At the PBE0-D3(BJ) level, the gas-phase reaction GeMe3(Me-amd) → GeMe3 + Me-amd (Me-amd: N,N'-dimethylacetamidinato) (remark: not checked against measurements) shows a reaction enthalpy for bond cleavage at 298 K of 314.2 kJ/mol and a reaction entropy at 298 K and 1 bar of 192 J/(mol K). According to LAK on r2SCAN geometries, an In atom (bonded to 6 O; 2.79 Å from the defect) at interstitial H (charge -1; as a hydroxyl; nearest metals Ga at 2.5 Å, Ga at 2.7 Å, In at 2.8 Å, Ga at 3.2 Å and Zn at 3.2 Å) in InGaZnO4 in the amorphous phase (remark: such values missed their lab check, which had only other elements; a learned potential made the glass; it may ionize in a larger cell; metals trap two of the electrons, and in HSE06 such forms are almost never as stable as charge +1; includes a lasting rearrangement of the glass) has a ¹¹⁵In quadrupole coupling C_Q (eQV_zz/h) of -187 MHz. According to RPBE//rev-vdW-DF2, the reaction Al(N(CH3)2)* → Al* + N(CH3)2* on Al/Rh-terminated RhAl(110) has a forward activation barrier from the adsorbed reactant of 1.75 eV. According to CCSD(T)//PBE0-D3(BJ), the gas-phase reaction ZrCl3(NEtMe) → ZrCl3 + NEtMe (remark: not checked against measurements) has a reaction enthalpy for bond cleavage at 298 K of 385.5 kJ/mol. At the r2SCAN molecular dynamics level, one impact of a neutral 35 eV Ar atom on (100)-oriented Si slab with a 2×1 reconstruction and every dimer atom singly terminated by Cl (incident along the normal, aimed at a point 0.1 Å from the highest atom, which is Cl, on a line that passes 0.10 Å from Cl 1.9 Å above the top and 0.67 Å from Si at the top, slab at 0 K, depths below the host's highest atom, negative above it) (remark: one trajectory, not a mean) shows a potential energy change at 522.4 fs of 16.51 eV. According to r2SCAN, C on Si's site next to Mg on Si's site in β-Si3N4 (P63/m) (charge -1, C1 symmetry, local vibrational mode: the 3rd highest of 3 found about its light atoms, mostly of atoms other than the defect's C, in a phonon gap) (remark: its lab check passed, but had no case like this; further local modes may be missing; may lie within the host's longitudinal optical band) has a change in harmonic wavenumber when the defect's carbon-12 atom is replaced by carbon-13 of -1.9 1/cm. According to r2SCAN+rVV10, a free-standing (010) slab of monoclinic (P21/c) HfO2 with 6 cation layers (with 1 HCl taken up on each face per 26 Å² cell) (remark: not checked against measurements; sensitive to the arrangement of H; the k-mesh can miss a band edge) has a VBM depth below the mean vacuum level of the two faces of 7.94 eV, an electron affinity averaged over both surfaces of 3.66 eV and a computed electronic band gap (counting any surface states) of 4.29 eV. According to ωB97X-D3(BJ) (ωB97X-V for some structures), the reactant complex of the gas-phase oxidative addition Ru(PhEt) + CH3OH → RuH(CH3O)(PhEt) (triplet; PhEt: ethylbenzene) has a relative entropy at 298 K and 1 bar (vs. separated reactants) of -151.7 J/(mol K). According to r2SCAN, a near-interface O vacancy in Al2O3/4H-SiC(0001) (3.1 Å into the amorphous Al2O3 from interface 2, the C face, (000-1), of 4H-SiC against Al2O3, at a site bonded to 3 Al) (remark: one site in one model; shallow levels aren't counted; a nearby site is lower; a lower state of another sort isn't counted; a lower structure may be missing) has an equilibrium defect charge at E_F − E_V = 0, referenced to the 4H-SiC valence band of 2 e and an equilibrium charge state at E_F = E_C in 4H-SiC of 0.00 e. At the LAK on r2SCAN geometries level, an O atom (bonded to 1 In, 2 Ga and 1 Zn; to 2 Ga and 1 Zn without the defect; 2.87 Å from the defect) at an O vacancy holding one H (charge -1; as H on metal; the missing O was bonded to 3 In and 1 Ga; nearest metals Ga at 1.6 Å, In at 2.2 Å, In at 2.4 Å, In at 2.5 Å and Ga at 3.4 Å) in amorphous 2:1:2 indium-gallium-zinc oxide (remark: such values missed their lab check; a learned potential made the glass; it may ionize in a larger cell; metals trap two of the electrons, and in HSE06 such forms are almost never as stable as charge +1; includes a lasting rearrangement of the glass) shows a ¹⁷O quadrupole coupling C_Q (eQV_zz/h) of 3.43 MHz. According to r2SCAN, the Σ73 (981)[-111] symmetric tilt grain boundary in fcc Cu (remark: may include another fault beside the boundary; a lower structure may exist; may depend on the cell's size) has a minimum Cu-Cu internuclear distance of 2.29 Å. At the BEEF-vdW on rescaled rev-vdW-DF2 geometries level, B in place of one Al atom in the top plane of the Al-terminated Al3Ta(110) surface (remark: the same calculation in rev-vdW-DF2 missed its lab check on pure metals) shows a substitution energy of B for Al (B referenced to gas-phase BH3 minus 3/2 H2, Al to solid Al) of 0.52 eV and an energy change on moving the impurity to this site from an equivalent site 5.3 Å below the surface of -0.86 eV. At the harmonic transition-state theory on RPBE//rev-vdW-DF2 level, the reaction Ir(acac)2* → Ir(CH3C(O)CHC(CH2)O)(acac)* + H* on Al/Ir-terminated IrAl(110) (acac: acetylacetonate) shows a log10 of the forward rate coefficient in s⁻¹ at 200 °C of 8.7, a log10 of the forward rate coefficient in s⁻¹ at 300 °C of 9.4, a log10 of the forward rate coefficient in s⁻¹ at 400 °C of 9.8 and a common logarithm of the rate constant of the back reaction in s⁻¹ per site, at 300 °C and unit coverages of -1.7. At the optB88-vdW//rev-vdW-DF2 level, RuCl2(CO)* → RuCl(CO)* + Cl* on Ru/Si-terminated RuSi(110) with the CsCl structure (remark: the same calculation in rev-vdW-DF2 missed its lab check; the saddle has no imaginary mode on a rigid slab) shows a forward activation barrier from the adsorbed reactant of 0.19 eV. At the HSE06 on r2SCAN+rVV10 geometries level, Sn-doped tetragonal HfO2 (P42/nmc) with 18.8% of the cation sites substituted (stress-free, one quasi-random Hf26Sn6O64 cell) (remark: not checked against measurements; the tetragonal cell is distorted, and is tetragonal only on average) shows a highest occupied level relative to that of the polar Pca2_1 phase, aligned at the anions of -0.08 eV and a conduction band minimum relative to that of the polar Pca21 phase (aligned at the anions) of 0.08 eV. According to DD-RSH-CAM, Cr_Ti in cubic strontium titanate (Pm-3m, cubic) (remark: less sure for a partly filled d or f shell; this method missed its lab check) has a (2+/0) transition level above the valence band of 0.66 eV, a (2+/0) transition level below the conduction band of 3.61 eV, a (0/-) acceptor level above the valence band of 1.00 eV and a (0/-) acceptor level below the conduction band of 3.27 eV. According to ωB97M-V//ωB97X-D3(BJ), gaseous IrO(OH)2⁻ (anion of: dihydroxooxoiridium) (remark: a ground state's spin is unsure) has a ground-state spin multiplicity (2S + 1) of 1. According to harmonic transition-state theory on RPBE//rev-vdW-DF2, the reaction MoF5* → MoF4* + F* on Si-terminated tetragonal MoSi2(112) precovered with 7.3 H per nm² (1.24 nm² cell) (remark: the layer rearranges into a higher form than its reference, and a lower one may exist; no saddle, as the path falls straight to the products; may be too fast, as any rise to the separated fragments isn't counted; further bonds break past the saddle) has a log10 of the probability of reaction per impinging gas molecule at 300 °C, provided the layer does not block it of -0.2. According to ωB97M-V/SMD//B3LYP-D4, HF2⁻-mediated Si–N bond breaking in the Si(NH2)F2-NH2 cluster model of silicon nitride in water (3 further explicit waters, etchant at 1 mol/L, associative path) (remark: this method missed its lab check; ωB97M-V's Si-N barriers are far below those from measured etch rates) has a maximum Gibbs energy rise from the reactants or any minimum to a later transition state at 25 °C of 39.6 kJ/mol, a log10 of the reaction rate per bond in 1/s from the Eyring equation at 25 °C with 1 M etchant of 5.8 and an Eyring log(k_2/M⁻¹ s⁻¹) per bond at 25 °C and infinite dilution of 5.8. According to HSE06 ΔSCF on r2SCAN+rVV10 geometries, a C atom (in C2H5Al; bonded to 3 H and Al) of the adsorbed product of the step O-AlMe2* + H → O-AlMe(CH2)* + H2 (earlier: AlMe3 monomer binds at O-H and loses Me as CH4) on α-cristobalite SiO2(101) with 4.9 single silanols per nm² (coverage 0.61 per nm²) (remark: its lab check passed, but had no case like this; the product may have lower forms) has a C 1s core-electron binding energy (CEBE) from the adsorbate-free substrate's vacuum level on a scale anchored to one measured line of 289.21 eV. At the CCSD(T)//ωB97X-D3(BJ) level, the gas-phase reaction e + SeH(NH2) → Se(NH2) + H⁺ + 2e (remark: not checked against measurements) shows a minimum energy thermochemically required for the reaction at 0 K of 16.44 eV. At the PBE0-D3(BJ)//ωB97X-D3(BJ) level, the gas-phase dissociative ionization e⁻ + CrCp → Cr + Cp⁺ + 2 e⁻ (remark: not checked against measurements) shows a minimum energy thermochemically required for the reaction at 0 K of 10.51 eV. According to r2SCAN + T-matrix and Boltzmann transport, Nb_Si in 4H-silicon carbide (4H polytype, quasi-cubic (k) Si site, charge +1, no free-carrier scattering, averaged over directions) (remark: this method missed its lab check on dopants that give free carriers; the defect's scattering is probably a little low) has a threshold defect concentration (10% decrease in lattice thermal conductivity κ_lat, 300 K) of 1.9e+18 cm^-3 and a threshold defect concentration (50% decrease in lattice thermal conductivity κ_lat, 300 K) of 5.1e+19 cm^-3. According to ωB97M(2)//PBE0-D3(BJ), the gas-phase reaction GaH2(OH) → GaH + H2O (remark: not checked against measurements) has a reaction enthalpy ΔH_r at T = 298 K of 130.7 kJ/mol. At the r2SCAN+rVV10 level, ZrO2:In (6.25 cat%) in the monoclinic P21/c phase with compensating V_O on 1.56% of sites (clamped to the polar phase's (001) plane at -2% biaxial strain, in its own lowest orientation, one quasi-random Zr30In2O63 cell) (remark: not checked against measurements) shows a computed electronic band gap (counting any defect levels) of 3.83 eV. According to ωB97M-V//ωB97X-D3(BJ), H + NiCl2 → HCl + NiCl (abstraction, gas phase) (remark: this method missed its lab check on activation energies; the saddle lies below the separated products) has a Δ‡H at 298 K (doublet PES, referenced to separated reactants) of -135.6 kJ/mol. At the HSE06 level, an adatom of Au on free-standing monolayer 2H-WSe2 (remark: not checked against measurements) shows an E_form (neutral, fcc Au reference) of 2.50 eV. At the ωB97X-D3(BJ) level, gaseous Hf(OiPr)4⁺ (doublet, cation of: tetraisopropoxohafnium) shows a zero-point energy of 10.690 eV. According to ωB97M-V without VV10//ωB97X-D3(BJ), gaseous Se(SiMe3)Cl (name: chloro(trimethylsilyl)selenium) (remark: not checked against measurements) has a mean static electronic polarizability ⟨α⟩ of 15.9 Å³. According to HSE06 on r2SCAN+rVV10 geometries, the 180° domain wall on (010) in polar orthorhombic (Pca21) ZrO2 (with the tetragonal pattern reversed and the polar layers in register, which is locally Pbca, at +1% biaxial strain across the polar axis) (remark: not checked against measurements) has a wall energy of 25.3 mJ/m² and an areal energy barrier for the whole domain wall to move by one step, oxygen not leaving its cation tetrahedron of 494.7 mJ/m². At the RPBE//rev-vdW-DF2 level, the elementary step MoO2F2* → MoO2F* + F* on B-covered Mo(110) with 23.2 preadsorbed B atoms per nm² (1.12 nm² cell) (remark: it binds differently on the clean surface) shows a transition-state destabilisation relative to the clean surface, both energies referenced to the gas (positive = less stable) of 2.67 eV. At the detailed balance with unit sticking on optB88-vdW//rev-vdW-DF2 level, CH3CH2I adsorbed on the Ir(111) surface (remark: the same calculation in rev-vdW-DF2 missed its lab check on binding energies) shows a lg(k_des/s⁻¹) at T = 200 °C of 4.8, a lg(k_des/s⁻¹) at T = 300 °C of 6.7 and a lg(k_des/s⁻¹) at T = 400 °C of 8.1.